DFT results

Q: What does r²SCAN give for As4La2Rh3Ru [P-4m2]?
A: The calculated band gap is 0.00 eV.